DFT results

formula & symmetry & case & theory & remark & result \\
\hline
InGaO3 & P63/mmc & -1.6% biaxial strain in the (0001) plane & PBE & - & direction-averaged hole mass m$_h$ (harmonic mean) 1.637 m₀; elastic strain energy 5.836 meV/atom; ⟨σ$_∥$⟩ (tension positive) -4.941 GPa \\
ordered PbHf$_{0.5}$Ti$_{0.5}$O$_3$ & P4/mmm, #123 & - & PBEsol & - & direction-averaged hole mass m$_h$ (harmonic mean) 0.426 m₀ \\
GaBAsP & R3m, #160 & - & rev-vdW-DF2 & - & direction-averaged hole mass m$_h$ (harmonic mean) 0.212 m₀ \\
beta-BiI & C2/m & +0.5% uniaxial strain along [100] & r2SCAN+D3(BJ) & - & direction-averaged hole mass m$_h$ (harmonic mean) 0.684 m₀ \\
KTaO3 & Pm-3m & -4.5% uniaxial strain along [111] & r2SCAN & doubtful & direction-averaged hole mass m$_h$ (harmonic mean) 1.473 m₀ \\
α-NaH$_2$N & - & +3% strain applied along the [001] axis & PBEsol+D3(BJ) & - & direction-averaged hole mass m$_h$ (harmonic mean) 2.696 m₀; elastic strain energy 0.581 meV/atom; σ (uniaxial, tension positive) 0.627 GPa \\
ordered In$_{0.25}$Ga$_{0.75}$P & Cm, #8 & - & PBE & - & direction-averaged hole mass m$_h$ (harmonic mean) 0.167 m₀ \\
ordered Ga$_{0.5}$Al$_{0.5}$Sb & Pm, #6 & +1.6% strain applied along the [010] axis & PBEsol & doubtful: the gap is so narrow that the bands may be inverted & direction-averaged hole mass m$_h$ (harmonic mean) 0.082 m₀ \\
PbSnCl4 & R-3m & - & PBEsol & - & direction-averaged hole mass m$_h$ (harmonic mean) 1.593 m₀ \\
ZnSiO3 & Ibam & +1.5% uniaxial strain along [100], other dimensions held & r2SCAN & - & direction-averaged hole mass m$_h$ (harmonic mean) 1.558 m₀; elastic strain energy 1.364 meV/atom; σ (uniaxial, tension positive) 2.117 GPa \\
tetragonal ZrOS & P4/nmm & -2.4% biaxial strain in the (110) plane & PBEsol & - & direction-averaged hole mass m$_h$ (harmonic mean) 0.474 m₀; elastic strain energy 18.60 meV/atom; ⟨σ$_∥$⟩ (tension positive) -9.591 GPa \\
ordered Cs$_{0.5}$Rb$_{0.5}$F & P4/mmm, #123 & - & PBE+D3(BJ) & doubtful & direction-averaged hole mass m$_h$ (harmonic mean) 1.990 m₀ \\
Rb$_2$CaH$_2$Cl$_2$ & P4/mmm, #123 & lattice fixed to that of K$_2$CaH$_2$Cl$_2$ & WC & doubtful & direction-averaged hole mass m$_h$ (harmonic mean) 1.966 m₀ \\
corundum-type gallium oxide & - & +0.75% strain applied along the [1$\bar{1}$00] axis & PBEsol & doubtful & direction-averaged hole mass m$_h$ (harmonic mean) 1.367 m₀ \\
ordered In$_{0.5}$Al$_{0.5}$N & P$\bar{6}$m2, #187 & - & PBEsol & - & direction-averaged hole mass m$_h$ (harmonic mean) 0.588 m₀ \\
ordered InSe$_{0.5}$S$_{0.5}$ & R3m, #160 & - & r2SCAN+rVV10 & - & direction-averaged hole mass m$_h$ (harmonic mean) 0.292 m₀ \\